Computed values

Compound; Space group; System; Method; Remark; Result; lab value
Pb4Cd2Se5Te; P-3m1; (10-10) surface, 3.7 Å film; TASK; -; conduction band minimum below the vacuum level 3.3 eV; -
Y2Ni4CuAs3; P-4m2; neutral As vacancy (4-fold site), 30-atom cell; HISS; doubtful: the average over energy may be far from the value at the Fermi level itself, and can even change the other way; D(E) averaged from about 0.4 eV below to about 0.4 eV above EF 0.352 states/eV per atom; -
2H-TaS2; P6_3/mmc; Te_S center, 1 of 16 replaced; r²SCAN+D3(BJ); doubtful: the cells may differ in a second way, such as a distortion that only some of them made, so their differences needn't come from the stated change; D(E) averaged from about 0.4 eV below to about 0.4 eV above EF 0.550 states/eV per atom; -
Tl2HgBr4; C2/m; (110) surface, 8.4 Å film; hybrid DFT (HSE06); -; calculated smallest direct gap 3.876 eV; -
PtNb2Si2; C2/m; V_Pt⁰ center, supercell of 30 atoms; r²SCAN+rVV10; doubtful: the average over energy may be far from the value at the Fermi level itself, and can even change the other way; D(E) averaged from about 0.4 eV below to about 0.4 eV above EF 0.377 states/eV per atom; -
PdCoGe; P-62m; Fe substituting for Co, 1 in 9; PBEsol+DMFT; not the ground state; "long-time d-shell moment in the paramagnet (maximum over sites) 2.637 μB; maximum short-time (τ = 0) d-shell moment 2.778 μB"; -
SbSeCl; -; ultrathin sheet; DFT (PBEsol); doubtful; ionization energy 5.8 eV; -
V3NbN5; Cm; -; PET-MAD-S 1.6 (machine-learned potential); -; "speed of sound (shear waves, polycrystal) 4.431 km s⁻¹; Debye temperature (elastic) 679.1 K"; -
In2AsSb (110); I-42d; 6.7 Å thick; hybrid DFT (HSE06); doubtful: it includes the strain energy of another functional's geometry; γ_surf 0.5 J/m²; -
ZnAuPd2 (110); Fm-3m; 6.6 Å thick; DFT (PBEsol); -; γ_surf 1.4 J/m²; -
orthorhombic TiCaO3; Pnma; -; hybrid DFT (HSE06); -; "calculated largest energy gap near the Fermi level 3.952 eV; calculated electronic gap between occupied and empty levels 3.952 eV"; band gap 3.5 eV (approximate value)
PdSrSi3 (100); I4mm; 10.7 Å thick; HSEsol; -; calculated energy gap 0.0 eV; -
Heusler TiPd2Al; Fm-3m; -; HSE03; -; D(E) averaged from about 0.4 eV below to about 0.4 eV above EF 0.604 states/eV per atom; -
Cd8S3O2SeTe2; Pmm2; -; SevenNet-0 (machine-learned potential); -; cell volume per atom 26 Å^3/atom; -
Ag2Mo5; I4/mmm; -; AM05; -; D(E) averaged from about 0.4 eV below to about 0.4 eV above EF 0.828 states/eV per atom; -
U2N2Te; I4/mmm; -; DFT (r2SCAN); -; "D(E) averaged from about 0.2 eV below to about 0.2 eV above EF 0.673 states/eV per atom; spin polarization near the Fermi level 100 %; maximum local spin moment 1.958 μB"; -
CdMgCs2P2; P-4m2; V_P⁰ center, 24 atoms per supercell, pure elements as reference; DFT (PBEsol); -; E_form 2.6 eV; -
rhombohedral GaLaO3; R-3c; Ag_Ga center, 1 of 8 replaced; r²SCAN+rVV10; -; "total magnetization of the cell 2 μB; maximum local spin moment 0.792 μB"; -
TlKSe3 (110); Cmc2_1; 12.0 Å thick; DFT (r2SCAN); -; ionization energy 4.9 eV; -
Hf5ScC6 (010); C2/m; 9.8 Å thick; hybrid DFT (HSE06); -; calculated energy gap 0.0 eV; -
SnGe3O8; C2; Bi_Ge center (site 2 of 2), 1 of 6 replaced; r²SCAN+D3(BJ)-ATM; doubtful: it includes the strain energy of another functional's geometry; energy of substitution 3.6 eV; -
MgCd2HgS4; Pm; Bi substituting for Mg, 1 in 4; DFT-LDA; doubtful: it includes the strain energy of another functional's geometry; energy of substitution 3.9 eV; -
PbMgSSe; P-6m2; -; DFT-LDA; doubtful: it includes the strain energy of another functional's geometry; heat of formation -1.0 eV/atom; -
ZrScBa2O6; Fm-3m; S_O center, 1 of 18 replaced; hybrid DFT (HSE06); -; D(E) averaged from about 0.4 eV below to about 0.4 eV above EF 0.463 states/eV per atom; -